Calculated properties

Within PBEsol ΔSCF on r²SCAN+rVV10 geometries, a surface Mo atom (bonded to 2 O and 10 Mo, and to I of the adsorbate; 1.0 Å below the adsorbate-free surface's top heavy atom; one of 2 alike) beside reacted SiH2I2 (split into SiH2 (on O) and 2 × I (on Mo)) on Mo(110)-(2×1) with 0.5 ML of O in threefold hollow sites (θ = 0.89 nm⁻²) (remark: its lab check passed, but had no case like this; other products may be lower) is found to have a Mo 3d5/2 core-electron binding energy (CEBE) from E_F on a scale anchored to one measured line of 228.20 eV and a Mo 3d5/2 core-level shift with respect to the substrate line of 0.31 eV.